Computed values

[DFT-PBEsol] A-type Y2O3 in P-3m1, Er substituting for Y, 1 in 12: total magnetization of the cell = 3 Bohr magnetons, maximum site-projected spin moment = 2.872 Bohr magnetons